## bixbyite indium sesquioxide [Ia$\bar{3}$, #206], Mo$_{In}$–F$_{i}$ complex, charge +1, spin 1/2, on the In site with 6 O at a mean 2.19 Å, about C1 symmetry, nucleus: In with 6 O at 2.17 to 2.31 Å, 3.75 Å from the atom with the most spin
DD-PBE0 on HSE06 geometries results
remark: the isotropic part lacks core polarization
indium-115 isotropic HFC constant: 53.7 MHz
b(¹¹⁵In) (A∥ = a + 2b): 2.99 MHz

## InGaZnO$_4$ (indium gallium zinc oxide) [P2/m, #10], N$_{O}$–V$_{In}$ complex, Ga and Zn ordered in rows, charge -1, spin 1/2, on the In site with 6 O at a mean 2.19 Å and the O site with 1 Ga and 3 In at a mean 2.15 Å, about C1 symmetry, nucleus: In with 5 O at 2.03 to 2.18 Å, 3.34 Å from the atom with the most spin
PBEsol on HSE06 geometries results
remark: this charge is never the stable one; the isotropic part lacks core polarization
indium-115 isotropic HFC constant: 13.7 MHz
b(¹¹⁵In) (A∥ = a + 2b): 1.75 MHz

## InP (indium(III) phosphide), In$_{P}$ defect, charge 0, spin 1, about C3v symmetry, nucleus: In with 3 P at 2.56 to 2.57 Å and 1 In at 2.65 Å, 2.65 Å from the atom with the most spin
r2SCAN on HSE06 geometries results
remark: the isotropic part lacks core polarization; in a test radical the isotropic part was over 25% off the all-electron value
indium-115 isotropic HFC constant: -107 MHz
b(¹¹⁵In) (A∥ = a + 2b): -1.81 MHz